When ordered In2Si1.5Ge0.5O7 (#166) is calculated with hybrid DFT (HSE06) (remark: doubtful: it includes the strain energy of another functional's geometry), the mixing enthalpy with respect to Fd-3m In2Si2O7 and Fd-3m In2Ge2O7 is -2.152 meV atom⁻¹.
When In2SiGeO7 (#74) is calculated with WC (remark: doubtful: it includes the strain energy of another functional's geometry), the mixing enthalpy with respect to Fd-3m In2Si2O7 and Fd-3m In2Ge2O7 is -1.588 meV atom⁻¹.